Si₃N₄ (P31c, trigonal), α-Si₃N₄ prototype, [0001] shear on (112̄0), all other stresses held at zero / r²SCAN (remark: the indices depend on the axes' setting, which may be turned 180° about c from the usual one) / true shear stress (at 21% shear strain) 26.9 GPa / true shear stress (at 24.5% shear strain) 30.3 GPa / true shear stress (at 28% shear strain) 32.5 GPa / true shear stress (at 29.8% shear strain) 32.5 GPa / true shear stress (at 30.6% shear strain) 26.8 GPa / true shear stress (at 31.5% shear strain) 26.2 GPa
CuI + SiHCl₃ → Cu(SiCl₃) + HI (silylation, gas phase) / PW6B95-D3(BJ)//ωB97X-D3(BJ) (remark: not checked against measurements; the saddle lies below the separated products) / activation enthalpy at 298 K (from separated reactants, singlet path) 73.7 kJ/mol
HfZrO4 (Pc), Ta on Hf's site, net spin 0 μB at charge -3 and 1 μB at charge -4 / HISS (remark: the host itself traps this carrier about as well; this method missed its lab check) / transition level above valence band (-3/-4) 6.16 eV / transition level below conduction band (-3/-4) 0.33 eV
elementary step Si₃H₈* → SiH₃SiHSiH₃* + H* on the Si termination of NbSi₂(101̄2) at 9.1 nm⁻² Cl precoverage, surface cell area 1.53 nm² / rev-vdW-DF2 (remark: not checked against measurements; the surface itself rearranges; an adsorbed state may be short-lived; it may split as it lands; the layer rearranges into a lower form than its reference; the layer rearranges into a higher form than its reference, and a lower one may exist; the layer has a lower arrangement that the search missed; the search may have missed a lower arrangement of the layer; may include a further rebuilding of the surface) / reaction energy (each species adsorbed separately) 0.16 eV
8-formula-unit CaTiO₃ perovskite supercell with 4 Nd substituted for Ca and 4 Al for Ti, one SQS supercell relaxed to zero stress, P1 symmetry, pseudocubic a ≤ b ≤ c / PBEsol (remark: not checked against measurements; the perovskite cell's tilts and polarity may come from its cation order; the cell is polar, so this may be a frozen ferroelectric's response; includes local shifts around the defects) / ionic polarization from formal charges 2.2 μC/cm²
β-Ga₂O₃ (C2/m, monoclinic), vacant O site complexed with a N-for-O substitution, first O site 4-coordinate by Ga, mean 2.01 Å, second O site 3-coordinate by Ga, mean 1.87 Å, spin-only moments 1 μB (charge +2) and 0 μB (charge +1), charge +1 in a higher-lying local minimum / HISS (remark: such values missed their lab check) / relaxation energy (charge +2, from the geometry of charge +1) 1.19 eV / Huang Rhys factor (charge +2, from the geometry of charge +1) 28 / effective phonon energy (charge +2, along the +2/+1 configuration coordinate) 38 meV / relaxation energy (charge +1, from the geometry of charge +2) 1.21 eV / Huang Rhys factor (charge +1, from the geometry of charge +2) 27 / effective phonon energy (charge +1, along the +2/+1 configuration coordinate) 39 meV
α-quartz SiO₂ (P3₂21, trigonal), H interstitial complexed with a Ge-for-Si substitution, total spin moment of 0 μB in the +1 charge state and 1 μB in the 0 charge state / HSE06 (remark: it has rearranged away from the named sites; one charge is never the lowest (negative U); such values missed their lab check) / relaxation energy (charge +1, from the geometry of charge 0) 3.21 eV / relaxation energy (charge 0, from the geometry of charge +1) 2.38 eV
dimerized Si₀.₅Ge₀.₅(100)-(2×1) with all dimer atoms singly capped by hydrogen, etch step (*Si)SiH3 → *SiH + SiH2(g) (SiH2 leaving; once the site has reacted with 2 H2), at the Si initially bonded to H at 1.48, 1.49 and 1.49 Å and to Si at 2.35 Å, breaking its 1.48 Å and 2.35 Å bonds, 1.22 nm² cell / HSE06-D3(BJ)//r²SCAN+rVV10 (remark: its k-points omit Γ, so the gap may be too wide; may include the relief of strain in an etched pit; one random arrangement of the alloy) / computed gap of the thin slab with its surface states (after the step, with any gaseous product gone) 2.23 eV / highest occupied level of the slab (after the step, with any gaseous product gone, relative to vacuum) -5.29 eV / lowest unoccupied level of the slab (after the step, with any gaseous product gone, relative to vacuum) -3.06 eV
interstitial-type O defect near the interface of an orthorhombic Hf₀.₅Zr₀.₅O₂(100) layer on non-crystalline SiO₂, 4.8 Å from interface 1 in a-SiO₂, bonded to 2 Si for q = 0 and to 2 Si for q = -2 / TASK (remark: one site in one model; the defect moves or rebonds away from this site; its depth differs with its charge; the same calculation in HSE06 missed its lab check) / transition level above valence band of orthorhombic Hf0.5Zr0.5O2 (0/-2) 2.26 eV
wurtzite GaN (P63mc), Li on Ga's site next to interstitial F, net spin 0 μB at charge -1 and 1 μB at charge -2 / HSE06 (remark: a lower electronic state was found; such values missed their lab check) / relaxation energy (charge -1, from the geometry of charge -2) 2.12 eV
monoclinic HfO2 (P21/c), N on O's site next to Nb on Hf's site, charge +1, spin 1/2, on the O site with 3 Hf at a mean 2.08 Å, about C1 symmetry, nucleus: Hf with 6 O at 2.02 to 2.25 Å and 1 N at 2.23 Å, 2.23 Å from the atom with the most spin / DD-PBE0 on HSE06 geometries (remark: hardly checked against measurements for such a metal; this charge is never the stable one; the isotropic part lacks core polarization) / isotropic ¹⁷⁷Hf hyperfine coupling a -15.1 MHz / axial ¹⁷⁷Hf hyperfine coupling b (A∥ = a + 2b) -0.56 MHz
a-InGaZnO (In:Ga:Zn = 2:3:1), O atom (bonded to 3 In and 1 Zn; 2.68 Å from the defect) at interstitial H (charge -1; as H on metal; nearest metals In at 1.8 Å, Ga at 1.9 Å, In at 2.5 Å, Zn at 2.6 Å and In at 3.2 Å) / r²SCAN (remark: such values missed their lab check; a learned potential made the glass; usually not the lowest form at this charge) / quadrupole coupling C_Q of ¹⁷O -1.99 MHz / field-gradient asymmetry η 0.62
neodymium-doped HfO₂ in the polar Pca2_1 phase, Nd on 6.25% of cation sites with compensating V_O on 1.56% of O sites, (111)-oriented film at +2% epitaxial strain, biaxial, one Hf₃₀Nd₂O₆₃ special quasirandom structure, uniform switching in which polar layers become spacers and vice versa / r²SCAN+rVV10 (remark: not checked against measurements) / energy of the reversed state relative to the start, with the dopants left in place 15.2 meV per formula unit / spontaneous polarization (half the charge switched along c) 40.6 μC/cm² / spontaneous polarization (normal to the film) 23.1 μC/cm²
oxidation of the Ge-Ge bond in the Ge(OH)₃-GeH₃ cluster (a model for germanium) by H₂O₂ in the presence of HF in aqueous medium, stepwise oxidation mechanism, with 3 additional explicit waters, etchant as a preformed complex at 1 M / r²SCAN-D4/SMD//B3LYP-D4 (remark: this method missed its lab check; the change with temperature is unreliable; B3LYP-D4 and ωB97M-V disagree, so the saddle may be misplaced; ωB97M-V's barriers for Ge and SiGe are far above those from measured etch rates) / log10 of the Eyring rate per bond in s⁻¹ (80 °C, 1 mol/L of preassociated etchant) -1.6
amorphous InGaZnO₄ surface with 6.9 OH groups per nm², band of the O-H stretch of OH bonded to Ga (one mode per cell) at the reacting site before the step O-H* + Si(OEt)4 → O-Si(OEt)3* + EtOH, cell area 1.2 nm² / r²SCAN+rVV10 (remark: one small patch, and a learned potential made the glass) / mean length of the stretching bonds 0.961 Å / Cartesian force constant between the bond's two atoms (along the bond) 50.2 eV/Å²
the aqueous cleavage of the Si-H bond of SiH2(SiH3)-H (a cluster model of silicon) by HF with H3O⁺, 3 further explicit waters, etchant at 1 mol/L, its parts already together, direct path with no adduct / LC-ωPBE-D3(BJ)/SMD//B3LYP-D4 (remark: this method missed its lab check) / Gibbs energy of the reactant complex relative to the separated reactants (25 °C) 30.2 kJ/mol / Gibbs energy of the transition state relative to the separated reactants (Si-F forms, Si-H breaks and 3 H transfers, 25 °C) 101.3 kJ/mol / Gibbs energy of the product complex relative to the separated reactants (25 °C) -37.5 kJ/mol